First-principles data

Nb2Be17 (No. 166), r2SCAN lattice parameters and atomic positions by GGA-PBEsol -> ballistic conductance per area (across the (0001) plane) 0.514 ×10¹⁵ S/m², ballistic conductance per area (across the (10-10) plane) 0.481 ×10¹⁵ S/m², ballistic conductance per area (across the (11-20) plane) 0.479 ×10¹⁵ S/m², ballistic conductance per area (across the (10-11) plane) 0.498 ×10¹⁵ S/m²
SrNi5P3 (No. 63), r2SCAN-relaxed structure, a < c < b by LAK -> ballistic conductance per area (across the (001) plane) 0.306 ×10¹⁵ S/m², ballistic conductance per area (across the (100) plane) 0.421 ×10¹⁵ S/m², ballistic conductance per area (across the (010) plane) 0.280 ×10¹⁵ S/m², ballistic conductance per area (across the (110) plane) 0.416 ×10¹⁵ S/m², ballistic conductance per area (across the (101) plane) 0.424 ×10¹⁵ S/m², ballistic conductance per area (across the (011) plane) 0.310 ×10¹⁵ S/m²
NaLi5Sn4 (No. 160), r2SCAN lattice parameters and atomic positions by r²SCAN + spin-orbit coupling -> ballistic conductance per area (across the (0001) plane) 0.182 ×10¹⁵ S/m², ballistic conductance per area (across the (10-10) plane) 0.204 ×10¹⁵ S/m², ballistic conductance per area (across the (11-20) plane) 0.207 ×10¹⁵ S/m², ballistic conductance per area (across the (10-11) plane) 0.202 ×10¹⁵ S/m²
Hf5Ge3 (No. 193), r2SCAN lattice parameters and atomic positions by r²SCAN -> ballistic conductance per area (across the (0001) plane) 0.392 ×10¹⁵ S/m², ballistic conductance per area (across the (10-10) plane) 0.254 ×10¹⁵ S/m², ballistic conductance per area (across the (11-20) plane) 0.252 ×10¹⁵ S/m², ballistic conductance per area (across the (10-11) plane) 0.363 ×10¹⁵ S/m²
Li2AuGa (F-43m) by GGA-PBEsol (remark: not checked against measurements) -> ballistic conductance per area (across the (001) plane) 0.860 ×10¹⁵ S/m², ballistic conductance per area (across the (110) plane) 0.835 ×10¹⁵ S/m², ballistic conductance per area (across the (111) plane) 0.849 ×10¹⁵ S/m², ballistic conductance per area (mean over all planes) 0.847 ×10¹⁵ S/m²
Rh2B (Pnma), r2SCAN structure, axes b < a < c by r²SCAN -> ballistic conductance per area (across the (001) plane) 0.495 ×10¹⁵ S/m², ballistic conductance per area (across the (100) plane) 0.619 ×10¹⁵ S/m², ballistic conductance per area (across the (010) plane) 0.649 ×10¹⁵ S/m², ballistic conductance per area (across the (110) plane) 0.645 ×10¹⁵ S/m², ballistic conductance per area (across the (101) plane) 0.598 ×10¹⁵ S/m², ballistic conductance per area (across the (011) plane) 0.628 ×10¹⁵ S/m²
LuCd2 (No. 191) by LAK (remark: not checked against measurements; the lattice has imaginary phonons at 295 K in one or more functionals) -> ballistic conductance per area (across the (0001) plane) 0.820 ×10¹⁵ S/m², ballistic conductance per area (across the (10-10) plane) 0.588 ×10¹⁵ S/m², ballistic conductance per area (across the (11-20) plane) 0.606 ×10¹⁵ S/m², ballistic conductance per area (across the (10-11) plane) 0.790 ×10¹⁵ S/m², ballistic conductance per area (mean over all planes) 0.706 ×10¹⁵ S/m²
TiOsGe (No. 46), r²SCAN meta-GGA geometry, axes labelled b, a, c from longest to shortest by GGA-PBEsol -> ballistic conductance per area (across the (111) plane) 0.175 ×10¹⁵ S/m²